r2SCAN ΔSCF on r2SCAN+rVV10 geometries run on bare (110) face of RuAl, Si atom (in C5H16NSi2; bonded to N and 2 C, and to Ru of the surface) of reacted SiMe3(NHSiMe3) (split into C5H16NSi2 (on Ru) and CH3 (on Ru)), coverage 1.00 per nm² (remark: not checked against measurements; other products may be lower) finished: core-level Si 2p3/2 binding-energy shift (relative to Si bonded to N and 3 C in gaseous SiMe3(NHSiMe3), after adding the adsorbate-free surface's work function) = -1.20 eV, initial-state part of the Si 2p3/2 shift (relative to Si bonded to N and 3 C in gaseous SiMe3(NHSiMe3), after adding the adsorbate-free surface's work function) = 1.35 eV, final-state (screening) part of the Si 2p3/2 shift (relative to Si bonded to N and 3 C in gaseous SiMe3(NHSiMe3), after adding the adsorbate-free surface's work function) = -2.55 eV
HSE06 ΔSCF on r2SCAN+rVV10 geometries run on α-cristobalite SiO2(101) surface with 4.9 single silanol groups per nm², Si atom (in C3H7Cl2Si; bonded to C and 2 Cl, and to O of the surface) of the adsorbed product of the step O-H* + Si(nPr)Cl3 → O-Si(nPr)Cl2* + HCl, coverage 0.61 per nm² (remark: not checked against measurements; the product may have lower forms) finished: core-level Si 2p3/2 binding-energy shift (relative to Si bonded to C and 3 Cl in gaseous Si(nPr)Cl3) = -0.41 eV
PBEsol ΔSCF on r2SCAN+rVV10 geometries run on Al2O3 (amorphous, 7.2 surface OH per nm²), Si atom (in SiH2; bonded to 2 H, and to O and Al of the surface) of reacted SiH2 (turned into H3OSi (with OH from the slab, on Al)), coverage 0.90 per nm² (remark: not checked against measurements; one small patch, and a learned potential made the glass; the surface is metastable, as it has a lower form; other products may be lower) finished: E_B(Si 2p3/2) − E_B(Si 2p3/2 of Si bonded to 2 H in gas-phase SiH2) = -3.00 eV
r2SCAN ΔSCF on r2SCAN+rVV10 geometries run on ZnO(0001) (wurtzite, hydroxylated, 5.6 bridging OH/nm²), Si atom (in Cl3Si; bonded to 3 Cl, and to O of the surface) of reacted SiCl4 (split into Cl3Si (on O) and Cl (on Zn)), coverage 0.92 per nm² (remark: not checked against measurements; the slab has an unscreened polarization field; other products may be lower) finished: E_B(Si 2p3/2) − E_B(Si 2p3/2 of Si bonded to 4 Cl in gas-phase SiCl4) = -3.72 eV, ΔBE_initial(Si 2p3/2) vs. Si bonded to 4 Cl in SiCl4(g) = -2.67 eV, final-state relaxation contribution to the Si 2p3/2 chemical shift from silicon bonded to 4 chlorine atoms in the free SiCl4 molecule = -1.05 eV
r2SCAN ΔSCF on r2SCAN+rVV10 geometries run on clean (001) face of TiSi2 in the C54 structure, Si atom (bonded to 3 H, and to Ti of the surface) of intact adsorbed SiH4, coverage 0.64 per nm² (remark: not checked against measurements; the thin slab distorts; the surface is metastable, as it has a lower form) finished: ΔBE(Si 2p3/2) vs. Si bonded to 4 H in gas-phase SiH4, after adding the work function Φ of the adsorbate-free surface = -3.42 eV, initial-state Si 2p3/2 binding energy shift (vs. Si bound to 4 H in gaseous SiH4, work function of the adsorbate-free surface added) = 0.05 eV, screening contribution to the Si 2p3/2 binding energy shift with respect to Si bound to 4 H in gaseous SiH4, with the work function of the adsorbate-free surface added = -3.47 eV
r2SCAN ΔSCF on r2SCAN+rVV10 geometries run on bare NiSi (010) substrate (Pnma axes, b < a, c), Si atom (bonded to 4 H, and to 2 Ni of the surface) of intact adsorbed SiH4, coverage 0.89 per nm² (remark: not checked against measurements; the thin slab distorts; the surface is metastable, as it has a lower form; at best metastable, as a reacted form is lower) finished: ΔBE(Si 2p3/2) vs. Si bonded to 4 H in gas-phase SiH4, after adding the work function Φ of the adsorbate-free surface = -2.22 eV, initial-state Si 2p3/2 binding energy shift (vs. Si bound to 4 H in gaseous SiH4, work function of the adsorbate-free surface added) = 1.06 eV, screening contribution to the Si 2p3/2 binding energy shift with respect to Si bound to 4 H in gaseous SiH4, with the work function of the adsorbate-free surface added = -3.28 eV
PBEsol ΔSCF on r2SCAN+rVV10 geometries run on Mo(110)-(2×1)-O (θ = 1/2, 3-fold hollow sites), Si atom (in SiH3; bonded to 3 H, and to O of the surface) of reacted SiH4 (split into SiH3 (on O) and H (on Mo)), coverage 0.89 per nm² (remark: not checked against measurements; other products may be lower) finished: ΔBE(Si 2p3/2) vs. Si bonded to 4 H in gas-phase SiH4, after adding the work function Φ of the adsorbate-free surface = -0.73 eV
HSE06 ΔSCF on r2SCAN+rVV10 geometries run on hydroxylated (-111) face of monoclinic-phase HfO2 bearing 2.3 terminal and 2.3 bridging OH groups per square nanometer, Si atom (bonded to 2 H and Si, and to O of the surface) of intact adsorbed Si2H6, coverage 0.76 per nm² (remark: not checked against measurements) finished: Si 2p3/2 XPS chemical shift referenced to the Si atom bonded to Si and 3 H in the free Si2H6 molecule = -0.78 eV
RPBE ΔSCF on r2SCAN+rVV10 geometries run on Ru(0001), with a quarter layer of O in hcp hollows (2×2), Si atom (in Cl4Si2; bonded to 2 Cl and Si, and to 2 Ru of the surface) of reacted Si2Cl6 (split into Cl4Si2 (on O and Ru) and 2 × Cl (on Ru)), coverage 0.99 per nm² (remark: not checked against measurements; other products may be lower) finished: vacuum-referenced Si 2p3/2 binding-energy shift (work function of the adsorbate-free surface added) vs. gas-phase Si2Cl6 (Si bonded to 3 Cl and Si) = -3.34 eV
PBEsol ΔSCF on r2SCAN+rVV10 geometries run on H-terminated Si(100)-(2×1) (one H per dimer atom), Si atom (in C4H13N2Si; bonded to H and 2 N, and to Si of the surface) of the adsorbed product of the step Si-H* + SiH(NMe2)3 → Si-SiH(NMe2)2* + HNMe2, coverage 0.85 per nm² (remark: not checked against measurements; the product may have lower forms) finished: core-level Si 2p3/2 binding-energy shift (relative to Si bonded to H and 3 N in gaseous SiH(NMe2)3) = -1.14 eV
r2SCAN ΔSCF on r2SCAN+rVV10 geometries run on bare Ir(111), Si atom (in ClSi; bonded to Cl, and to 3 Ir of the surface) of reacted SiH3Cl (split into ClSi (on Ir) and 3 × H (on Ir)), coverage 0.98 per nm² (remark: not checked against measurements; other products may be lower) finished: Si 2p3/2 core-level shift with respect to gaseous SiH3Cl (its Si bound to 3 H and Cl) after addition of the adsorbate-free surface work function = -2.12 eV, initial-state part of the Si 2p3/2 shift (relative to Si bonded to 3 H and Cl in gaseous SiH3Cl, after adding the adsorbate-free surface's work function) = 1.53 eV, final-state (screening) part of the Si 2p3/2 shift (relative to Si bonded to 3 H and Cl in gaseous SiH3Cl, after adding the adsorbate-free surface's work function) = -3.65 eV
PBEsol ΔSCF on r2SCAN+rVV10 geometries run on clean surface of InGaZnO4 in the amorphous phase, Si atom (bonded to 3 Cl and Si, and to O of the surface) of intact adsorbed Si2Cl6, coverage 0.86 per nm² (remark: not checked against measurements; one small patch, and a learned potential made the glass; at best metastable, as a reacted form is lower) finished: Si 2p3/2 XPS chemical shift referenced to the Si atom bonded to Si and 3 Cl in the free Si2Cl6 molecule = -0.65 eV